First-principles data

Within rev-vdW-DF2, Ta(NH2)(HF)F3 on N-terminated ε-TaN(10-11) is found to have a shortest interfacial Ta–N bond, adsorbate Ta to surface N of 2.11 Å, a shortest bond from adsorbate Ta to surface Ta of 2.79 Å, a shortest interfacial F–Ta bond, adsorbate F to surface Ta of 2.08 Å, a shortest interfacial N–Ta bond, adsorbate N to surface Ta of 2.19 Å, a d_max(Ta-F) within the adsorbate of 2.49 Å and a r(F–H) within the adsorbate of 0.95 Å.